NaBa2NH2 [P-3m1, trigonal] by r2SCAN+rVV10 -> density 4.12 g/cm3, decomposition energy ΔEd (compound minus competing phases) 73 meV atom⁻¹, atomization energy per atom 3.04 eV/atom
NaAcGeS4 [P21] by r²SCAN -> density 3.81 g/cm3, decomposition energy ΔEd (compound minus competing phases) 18 meV atom⁻¹, atomization energy per atom 4.34 eV/atom
RbMn2PSe [I4mm] by r2SCAN+rVV10 -> density 4.28 g/cm3, decomposition energy ΔEd (compound minus competing phases) 13 meV atom⁻¹, atomization energy per atom 3.72 eV/atom
Rb2SCl6 [Fm-3m, cubic] by r2SCAN+rVV10 -> density 2.94 g/cm3, atomization energy per atom 2.68 eV/atom
CaZrTaN3 [P3m1] by r²SCAN -> density 8.07 g/cm3, decomposition energy ΔEd (compound minus competing phases) 57 meV atom⁻¹, atomization energy per atom 6.59 eV/atom, DOS at the Fermi level 0.18 per eV per atom
LiMgVO4 [Cmcm, orthorhombic] by r²SCAN -> density 3.24 g/cm3, decomposition energy ΔEd (compound minus competing phases) -5 meV atom⁻¹, atomization energy per atom 5.50 eV/atom
HfTaTc [P4/nmm, tetragonal] by r²SCAN -> density 14.23 g/cm3, atomization energy per atom 7.25 eV/atom, DOS at the Fermi level 0.456 per eV per atom
Zr5Ga3 [P63/mcm] by r²SCAN -> density 6.76 g/cm3, decomposition energy ΔEd (compound minus competing phases) 0 meV atom⁻¹, atomization energy per atom 5.20 eV/atom, DOS at the Fermi level 0.63 per eV per atom